DFT results

clean RuAl(110), surface Al atom (bonded to 6 Ru and 3 Al, and to 2 C and Ru of the adsorbate; 0.1 Å below the adsorbate-free surface's top heavy atom) beside intact adsorbed tricarbonyl(1,3-cyclohexadiene)ruthenium, at a coverage of 1.00/nm² / r2SCAN ΔSCF on r2SCAN+rVV10 geometries (remark: its lab check passed, but had no case like this; its calibration, in a metal, may not carry over) / Al 2p3/2 XPS peak position on a Fermi-referenced binding-energy scale calibrated with one measured line 72.40 eV
AlN(10-10), with one F on each top Al and one H on each top N, surface Al atom (bonded to 4 N; 2.4 Å below the surface's top heavy atom; one of 6 alike) / HSE06 ΔSCF on r2SCAN+rVV10 geometries (remark: its lab check passed, but had no case like this; its calibration, in a metal, may not carry over) / Al 2p3/2 XPS binding energy on the vacuum scale with single-line experimental calibration 80.24 eV
bare (111)-oriented aluminum surface, surface Al atom (bonded to 9 Al, and to O of the adsorbate; 0.3 Å above the adsorbate-free surface's top heavy atom) beside intact adsorbed EtOH, at a coverage of 0.91/nm² / r2SCAN ΔSCF on r2SCAN+rVV10 geometries (remark: its lab check passed, but had no case like this) / Al 2p3/2 XPS peak position on a Fermi-referenced binding-energy scale calibrated with one measured line 73.21 eV / Al 2p3/2 chemical shift referenced to the substrate's own Al 2p3/2 line 0.56 eV / initial-state contribution to the substrate-referenced aluminum 2p3/2 binding-energy shift 0.55 eV / ΔBE_final(Al 2p3/2) vs. substrate peak 0.01 eV
a-Al$_2$O$_3$ (7.2 F/nm²), surface Al atom (bonded to F and 2 O, and to Cl of the adsorbate; 1.0 Å below the adsorbate-free surface's top heavy atom) beside intact adsorbed TaCl5, at a coverage of 0.90/nm² / PBEsol ΔSCF on r2SCAN+rVV10 geometries (remark: its lab check passed, but had no case like this; one small patch, and a learned potential made the glass; the surface is metastable, as it has a lower form; its calibration, in a metal, may not carry over; a bond of the surface opens) / Al 2p3/2 core-level binding energy (CLBE, from the surface's pre-adsorption vacuum level, aligned to one measured peak) 80.62 eV
bare NiAl(110), surface Al atom (bonded to 6 Ni and 4 Al, and to Cl of the adsorbate; 0.1 Å above the adsorbate-free surface's top heavy atom; one of 2 alike) beside intact adsorbed BCl3, coverage 1.08 per nm² / r2SCAN ΔSCF on r2SCAN+rVV10 geometries (remark: its lab check passed, but had no case like this; its calibration, in a metal, may not carry over) / Al 2p3/2 XPS peak position on a Fermi-referenced binding-energy scale calibrated with one measured line 72.90 eV
hydroxylated wurtzite ZnO(0001) (5.6 bridging OH/nm²), Al atom (in C2H6Al; bonded to 2 C, and to 2 O of the surface) of reacted AlMe2Cl (split into C2H6Al (on O) and Cl (on Zn)), at a coverage of 0.92/nm² / r2SCAN ΔSCF on r2SCAN+rVV10 geometries (remark: its lab check passed, but had no case like this; the slab has an unscreened polarization field; the slab's own field lowers the top's lines by roughly 0.2 eV against the substrate's; its calibration, in a metal, may not carry over; other products may be lower) / Al 2p3/2 core-level binding energy (CLBE, from the surface's pre-adsorption vacuum level, aligned to one measured peak) 75.95 eV
α-cristobalite SiO$_2$(101) with 4.9 Q³ silanols/nm², Al atom (bonded to 3 H and N, and to O of the surface) of intact adsorbed AlH3(NEtMe2), at a coverage of 0.61/nm² / PBEsol ΔSCF on r2SCAN+rVV10 geometries (remark: its lab check passed, but had no case like this; its calibration, in a metal, may not carry over) / Al 2p3/2 core-level binding energy (CLBE, from the surface's pre-adsorption vacuum level, aligned to one measured peak) 78.43 eV
amorphous Si3N4 with 4.3 NH2 and 4.3 NH per nm², Al atom (bonded to O and 2 C, and to N of the surface) of intact adsorbed AlMe2(OiPr), coverage 0.86 per nm² / HSE06 ΔSCF on r2SCAN+rVV10 geometries (remark: its lab check passed, but had no case like this; one small patch, and a learned potential made the glass; the surface is metastable, as it has a lower form; its calibration, in a metal, may not carry over) / Al 2p3/2 core-level binding energy (CLBE, from the surface's pre-adsorption vacuum level, aligned to one measured peak) 76.77 eV
p(2×1)-O/Mo(110) (0.5 ML, threefold hollow), Al atom (in C4H10AlO; bonded to O and C, and to 2 O of the surface) of reacted AlMe2(OiPr) (split into C4H10AlO (on Mo and O) and CH3 (on Mo)), at a coverage of 0.89/nm² / r2SCAN ΔSCF on r2SCAN+rVV10 geometries (remark: its lab check passed, but had no case like this; its calibration, in a metal, may not carry over; other products may be lower) / Al 2p3/2 XPS peak position on a Fermi-referenced binding-energy scale calibrated with one measured line 74.10 eV